First-principles data

FeCo4Ni2Pd (Pm, #6) | PBEsol+DMFT | largest screened d-shell local moment in the paramagnetic phase 2.352 Bohr magnetons | max. instantaneous d moment 2.661 Bohr magnetons
CoRu2Ag (P4/mmm, #123) | PBEsol+DMFT | largest screened d-shell local moment in the paramagnetic phase 0.534 Bohr magnetons | max. instantaneous d moment 1.597 Bohr magnetons | quasiparticle mass enhancement 1.589
VSi2C3 (Cmc21), Cmc21 order with 56% unlike pairs | PBEsol+DMFT | largest screened d-shell local moment in the paramagnetic phase 0.703 Bohr magnetons | max. instantaneous d moment 1.817 Bohr magnetons | quasiparticle mass enhancement 1.657
ZrNi7 (P-6m2) | PBEsol+DMFT | largest screened d-shell local moment in the paramagnetic phase 0.277 Bohr magnetons | max. instantaneous d moment 1.050 Bohr magnetons | quasiparticle mass enhancement 1.822
TaZr3Co4 (Pmmm, #47) | PBEsol+DMFT | largest screened d-shell local moment in the paramagnetic phase 0.597 Bohr magnetons | max. instantaneous d moment 1.528 Bohr magnetons | quasiparticle mass enhancement 1.554
Mn3Si (Fm-3m), -1% uniaxial strain along [111] | PBEsol+DMFT | largest screened d-shell local moment in the paramagnetic phase 2.196 Bohr magnetons | max. instantaneous d moment 2.681 Bohr magnetons
Co5Al (P-62m, #189), at 8 GPa | PBEsol+DMFT | largest screened d-shell local moment in the paramagnetic phase 0.551 Bohr magnetons | max. instantaneous d moment 1.510 Bohr magnetons | quasiparticle mass enhancement 1.840
MnCo3 (R-3m, #166) | PBEsol+DMFT | largest screened d-shell local moment in the paramagnetic phase 2.867 Bohr magnetons | max. instantaneous d moment 3.261 Bohr magnetons
Y2ScFe9 (R-3m, #166) | PBEsol+DMFT | largest screened d-shell local moment in the paramagnetic phase 1.606 Bohr magnetons | max. instantaneous d moment 2.291 Bohr magnetons | quasiparticle mass enhancement 3.338
TiIrSi (Pnma, #62), -1% uniaxial strain along [001] | PBEsol+DMFT | largest screened d-shell local moment in the paramagnetic phase 0.187 Bohr magnetons | max. instantaneous d moment 1.604 Bohr magnetons | quasiparticle mass enhancement 1.143
Ca2NiN2 (C2/m, #12) | PBEsol+DMFT | largest screened d-shell local moment in the paramagnetic phase 0.047 Bohr magnetons | max. instantaneous d moment 1.043 Bohr magnetons
ZrV2C2 (Immm, #71), on the lattice of ZrNb2C2 | PBEsol+DMFT | largest screened d-shell local moment in the paramagnetic phase 0.177 Bohr magnetons | max. instantaneous d moment 1.799 Bohr magnetons | quasiparticle mass enhancement 1.230